## CoCuGa4Sc2 (Amm2, orthorhombic)
r2SCAN results
3d orbital population per Sc atom (occupied states): 1.9
centroid of the occupied Sc 3d PDOS (EF = 0): -1.95 eV
3d orbital population per Co atom (occupied states): 8.0
centroid of the occupied Co 3d PDOS (EF = 0): -1.38 eV
3d orbital population per Cu atom (occupied states): 9.6
centroid of the occupied Cu 3d PDOS (EF = 0): -3.83 eV

## C19H11Cl2CuN3OS2 (P-1, triclinic)
r²SCAN+rVV10 results
2p orbital population per N atom (occupied states): 3.5
N 2p-band center vs. VBM (occupied states): -5.20 eV
1s orbital population per H atom (occupied states): 0.7
H 1s-band center vs. VBM (occupied states): -6.41 eV
3p orbital population per S atom (occupied states): 3.7
S 3p-band center vs. VBM (occupied states): -4.33 eV

## SbTeU (P4/nmm, tetragonal)
r²SCAN+rVV10 results
6d orbital population per U atom (occupied states): 2.4
5f orbital population per U atom (occupied states): 3.1
centroid of the occupied U 5f PDOS (EF = 0): -0.45 eV
5s orbital population per Sb atom (occupied states): 1.6
centroid of the occupied Sb 5s PDOS (EF = 0): -9.32 eV
5p orbital population per Sb atom (occupied states): 3.2

## BIr2Zn (P63/mmc, hexagonal)
r2SCAN results
5d orbital population per Ir atom (occupied states): 8.0
centroid of the occupied Ir 5d PDOS (EF = 0): -3.79 eV
3d orbital population per Zn atom (occupied states): 10
centroid of the occupied Zn 3d PDOS (EF = 0): -7.46 eV
2p orbital population per B atom (occupied states): 2.4
centroid of the occupied B 2p PDOS (EF = 0): -5.47 eV

## SSe2Sr6Te3 (C2/m, monoclinic)
r²SCAN+rVV10 results
5s orbital population per Te atom (occupied states): 1.8
Te 5s-band center vs. VBM (occupied states): -9.67 eV
5p orbital population per Te atom (occupied states): 5.4
Te 5p-band center vs. VBM (occupied states): -1.22 eV
4p orbital population per Se atom (occupied states): 5.4
Se 4p-band center vs. VBM (occupied states): -1.77 eV

## GaGe2Sr5 (I4/mcm, tetragonal)
r2SCAN results
4p orbital population per Ge atom (occupied states): 4.0
centroid of the occupied Ge 4p PDOS (EF = 0): -1.39 eV

## Lu6MoSb2 (P-62m, hexagonal)
r²SCAN+rVV10 results
5s orbital population per Sb atom (occupied states): 1.4
centroid of the occupied Sb 5s PDOS (EF = 0): -10.00 eV
5p orbital population per Sb atom (occupied states): 3.8
centroid of the occupied Sb 5p PDOS (EF = 0): -3.19 eV

## Al5Ba3InSr2 (P-6m2, hexagonal)
r2SCAN results
5p orbital population per Ba atom (occupied states): 5.9
centroid of the occupied Ba 5p PDOS (EF = 0): -14.18 eV
5s orbital population per In atom (occupied states): 1.6
centroid of the occupied In 5s PDOS (EF = 0): -4.84 eV
5p orbital population per In atom (occupied states): 3.3
centroid of the occupied In 5p PDOS (EF = 0): -0.71 eV

## PPbS4Tl (P21/m, monoclinic)
r²SCAN+rVV10 results
3p orbital population per P atom (occupied states): 2.8
3p orbital population per S atom (occupied states): 4.5
S 3p-band center vs. VBM (occupied states): -2.19 eV

## Hf2Mn3Ni (R-3m)
r2SCAN results
5d orbital population per Hf atom (occupied states): 3.2
centroid of the occupied Hf 5d PDOS (EF = 0): -2.07 eV
3d orbital population per Mn atom (occupied states): 5.7
centroid of the occupied Mn 3d PDOS (EF = 0): -2.32 eV
3d orbital population per Ni atom (occupied states): 8.8
centroid of the occupied Ni 3d PDOS (EF = 0): -2.40 eV

## AuSn2Ti8 (C2/m, monoclinic)
r2SCAN results
3d orbital population per Ti atom (occupied states): 2.9
centroid of the occupied Ti 3d PDOS (EF = 0): -1.24 eV
5d orbital population per Au atom (occupied states): 9.5
centroid of the occupied Au 5d PDOS (EF = 0): -5.35 eV
5s orbital population per Sn atom (occupied states): 1.4
centroid of the occupied Sn 5s PDOS (EF = 0): -8.13 eV

## C14H15ClHg2I2N2OS (P-1)
r²SCAN+rVV10 results
2p orbital population per N atom (occupied states): 3.6
N 2p-band center vs. VBM (occupied states): -4.50 eV
1s orbital population per H atom (occupied states): 0.7
H 1s-band center vs. VBM (occupied states): -5.71 eV
5d orbital population per Hg atom (occupied states): 9.9
Hg 5d-band center vs. VBM (occupied states): -5.75 eV

## AgAu2Ba6Ni (R3, rhombohedral)
r2SCAN results
5d orbital population per Au atom (occupied states): 9.9
centroid of the occupied Au 5d PDOS (EF = 0): -4.77 eV

## Ba2O5Te (C2, monoclinic)
r2SCAN results
2p orbital population per O atom (occupied states): 5.2
O 2p-band center vs. VBM (occupied states): -1.77 eV

## MnSb2O6Se (C2/c)
r²SCAN+U results
2p orbital population per O atom (occupied states): 5.0
O 2p-band center vs. VBM (occupied states): -3.72 eV
4p orbital population per Se atom (occupied states): 2.1
Se 4p-band center vs. VBM (occupied states): -5.69 eV

## Ti3V13 (Amm2, orthorhombic)
r2SCAN results
3d orbital population per Ti atom (occupied states): 3.0
centroid of the occupied Ti 3d PDOS (EF = 0): -1.45 eV
3d orbital population per V atom (occupied states): 3.9
centroid of the occupied V 3d PDOS (EF = 0): -1.57 eV

## AlGaSrZn2 (Imm2, orthorhombic)
r2SCAN results
3d orbital population per Zn atom (occupied states): 10
centroid of the occupied Zn 3d PDOS (EF = 0): -7.44 eV
4s orbital population per Ga atom (occupied states): 1.4
centroid of the occupied Ga 4s PDOS (EF = 0): -6.37 eV
4p orbital population per Ga atom (occupied states): 3.1
centroid of the occupied Ga 4p PDOS (EF = 0): -2.39 eV

## Zr2OsSi2 (P4/mbm)
r2SCAN results
4d orbital population per Zr atom (occupied states): 3.1
centroid of the occupied Zr 4d PDOS (EF = 0): -2.39 eV
5d orbital population per Os atom (occupied states): 7.1
centroid of the occupied Os 5d PDOS (EF = 0): -2.50 eV
3p orbital population per Si atom (occupied states): 2.9
centroid of the occupied Si 3p PDOS (EF = 0): -3.62 eV

## Sr2InNpO6 (P21/c)
r²SCAN+U results
5f orbital population per Np atom (occupied states): 3.6
Np 5f-band center vs. VBM (occupied states): -1.77 eV
2p orbital population per O atom (occupied states): 4.9
O 2p-band center vs. VBM (occupied states): -3.01 eV

## O4SiSm2Te (Pbcm, orthorhombic)
r2SCAN results
5s orbital population per Te atom (occupied states): 1.7
Te 5s-band center vs. VBM (occupied states): -10.57 eV
5p orbital population per Te atom (occupied states): 4.6
Te 5p-band center vs. VBM (occupied states): -1.79 eV

## MgP (P42/mnm)
r2SCAN results
3p orbital population per P atom (occupied states): 4.5
P 3p-band center vs. VBM (occupied states): -2.80 eV

## La5Tl3 (I4/mcm, tetragonal)
r2SCAN results
6p orbital population per Tl atom (occupied states): 2.2
centroid of the occupied Tl 6p PDOS (EF = 0): -1.16 eV

## Ba2BiIrO6 (P-1, triclinic)
r2SCAN results
5p orbital population per Ba atom (occupied states): 5.9
Ba 5p-band center vs. VBM (occupied states): -12.19 eV
6s orbital population per Bi atom (occupied states): 1.7
Bi 6s-band center vs. VBM (occupied states): -8.83 eV
6p orbital population per Bi atom (occupied states): 1.2
Bi 6p-band center vs. VBM (occupied states): -5.39 eV

## PtSSn (P213, cubic)
r2SCAN results
5d orbital population per Pt atom (occupied states): 8.8
Pt 5d-band center vs. VBM (occupied states): -3.35 eV
5s orbital population per Sn atom (occupied states): 1.5
Sn 5s-band center vs. VBM (occupied states): -7.06 eV
5p orbital population per Sn atom (occupied states): 2.3
Sn 5p-band center vs. VBM (occupied states): -3.36 eV

## As4Ca3Sr2 (P21/c, monoclinic)
r²SCAN+rVV10 results
4s orbital population per As atom (occupied states): 1.8
As 4s-band center vs. VBM (occupied states): -9.79 eV
4p orbital population per As atom (occupied states): 4.7
As 4p-band center vs. VBM (occupied states): -1.75 eV

## H4HfLu (P4/mmm, tetragonal)
r2SCAN results
5d orbital population per Lu atom (occupied states): 2.3
centroid of the occupied Lu 5d PDOS (EF = 0): -4.05 eV
4f orbital population per Lu atom (occupied states): 14
centroid of the occupied Lu 4f PDOS (EF = 0): -5.26 eV
5d orbital population per Hf atom (occupied states): 3.2
centroid of the occupied Hf 5d PDOS (EF = 0): -3.68 eV

## Li4MnGeO6 (C2)
r²SCAN+U results
2p orbital population per O atom (occupied states): 5.1
O 2p-band center vs. VBM (occupied states): -2.18 eV

## Ge4Ni15Pd (P4/mmm, tetragonal)
r2SCAN results
3d orbital population per Ni atom (occupied states): 8.9
centroid of the occupied Ni 3d PDOS (EF = 0): -2.06 eV
4d orbital population per Pd atom (occupied states): 9.3
centroid of the occupied Pd 4d PDOS (EF = 0): -3.61 eV
4s orbital population per Ge atom (occupied states): 1.5
centroid of the occupied Ge 4s PDOS (EF = 0): -9.89 eV

## TlInCl2 (Amm2)
r²SCAN+rVV10 results
6s orbital population per Tl atom (occupied states): 1.9
Tl 6s-band center vs. VBM (occupied states): -4.50 eV
6p orbital population per Tl atom (occupied states): 0.9
5s orbital population per In atom (occupied states): 1.7
In 5s-band center vs. VBM (occupied states): -2.84 eV
5p orbital population per In atom (occupied states): 1.0

## BaPd5As3 (Cmcm)
r2SCAN results
5p orbital population per Ba atom (occupied states): 6.0
centroid of the occupied Ba 5p PDOS (EF = 0): -13.88 eV
4d orbital population per Pd atom (occupied states): 9.3
centroid of the occupied Pd 4d PDOS (EF = 0): -3.30 eV
4s orbital population per As atom (occupied states): 1.7
centroid of the occupied As 4s PDOS (EF = 0): -11.69 eV

## SrLaMgIn (P4mm)
r2SCAN results
5p orbital population per In atom (occupied states): 2.5
centroid of the occupied In 5p PDOS (EF = 0): -1.28 eV

## Cs2LiCrS4 (Fddd)
r²SCAN+rVV10 results
5p orbital population per Cs atom (occupied states): 6.0
centroid of the occupied Cs 5p PDOS (EF = 0): -8.49 eV
3d orbital population per Cr atom (occupied states): 4.9
centroid of the occupied Cr 3d PDOS (EF = 0): -3.28 eV
3p orbital population per S atom (occupied states): 4.8
centroid of the occupied S 3p PDOS (EF = 0): -2.61 eV